First-principles data

compound & space group & system & functional & remark & orientationally averaged effective hole mass (harmonic average) [m0] \\
\hline
C1 O1 Se1 & R3m & at 2 GPa & r²SCAN+D3(BJ) & - & 1.776 \\
Ba2 Nb1 O6 Sc1 & Amm2 & - & WC & - & 1.633 \\
CI3F & Pnma & - & HSE06+D3(BJ) & doubtful & 1.151 \\
LaLuAl2O6 & P4/mmm & at 12 GPa & vdW-DF2 & doubtful & 0.935 \\